{"formula": "tetragonal BAl3As4", "sg": "#115", "xc": "PBE", "volume per atom [Å^3/atom]": 21.0}
{"formula": "AlGaN2", "sg": "P3m1", "xc": "GW (G0W0 from PBEsol)", "calculated band gap [eV]": 4.08}
{"formula": "tetragonal BST50", "sg": "#123", "xc": "PBE", "volume per atom [Å^3/atom]": 12.6}
{"formula": "cubic ordered Mg0.75Cd0.25O", "sg": "#221", "case": "+2% (001) biaxial strain, out-of-plane dimension fixed", "xc": "PET-OMat-S (machine-learned potential)", "total energy per atom referenced to zero strain [meV atom⁻¹]": 8.259, "average in-plane stress (tensile positive) [GPa]": 5.691}
{"formula": "β-NaS", "sg": "P63/mmc", "case": "-1.5% biaxial strain in the (11-20) plane", "xc": "PBE", "calculated band gap [eV]": 1.31}
{"formula": "α-NaAlO2", "sg": "R-3m", "xc": "PBE+D3", "calculated band gap [eV]": 5.04}
{"formula": "tetragonal ordered Mg0.5Zn2.5Sb2", "sg": "#111", "case": "at a pressure of 1.5 GPa", "xc": "PBE", "volume per atom [Å^3/atom]": 25.6}
{"formula": "tetragonal PbZrBa2O6", "sg": "#123", "xc": "PBEsol", "remark": "doubtful", "hole effective mass mh* harmonically averaged over directions [m_e]": 0.827}
{"formula": "In3BiSe2Te4", "case": "free-standing 2D crystal", "xc": "HSE06", "remark": "doubtful", "E_vac − E_VBM [eV]": 5.88}
{"formula": "In4GaSb5", "sg": "Imm2", "case": "-2.4% uniaxial strain along [001]", "xc": "r²SCAN", "maximum first-shell bond length around gallium [angstrom]": 2.714, "strain averaged over the two transverse directions [%]": 0.852}
{"formula": "GaAlO3", "sg": "R3m", "case": "-3% uniaxial strain along [1-100]", "xc": "PBE+D3(BJ)", "volume per atom [Å^3/atom]": 10.4}
{"formula": "tetragonal AlRu2Ti", "sg": "#123", "case": "uniaxial strain ε = +2% along [001]", "xc": "PBE+SOC", "density of states within about 0.2 eV of the Fermi energy [states/eV per atom]": 0.606, "⟨vF⟩ [10⁵ m/s]": 3.851}
{"formula": "rhombohedral GeGa2Te4", "sg": "#160", "case": "+0.8% isotropic strain within the (0001) plane", "xc": "rev-vdW-DF2", "remark": "doubtful", "density of states within about 0.2 eV of the Fermi energy [states/eV per atom]": 0.270}
{"formula": "monoclinic Mn3RuO8", "sg": "#6", "case": "uniaxial strain ε = +1.6% along [100]", "xc": "PBEsol", "remark": "not the ground state; doubtful", "density of states within about 0.4 eV of the Fermi energy [states/eV per atom]": 0.255, "spin polarization P close to the Fermi level [%]": 31.67, "maximum atom-resolved spin moment [Bohr magnetons]": 2.460}
{"formula": "trigonal Mn2HgCdS4", "sg": "#156", "xc": "PBEsol", "remark": "not the ground state", "D_calc [g/cm3]": 4.962, "average distance from each atom to its closest neighbor [angstrom]": 2.435, "a-axis lattice constant [angstrom]": 4.047, "lattice parameter c [angstrom]": 13.00, "mean bond length between the Mn site and its 4 nearest neighbours [angstrom]": 2.417}
{"formula": "cubic Tl3SbCl6", "sg": "#225", "case": "at a pressure of 6 GPa", "xc": "rSCAN", "remark": "doubtful: the gap is so narrow that the bands may be crossed or inverted", "calculated Eg^dir [eV]": 0.373}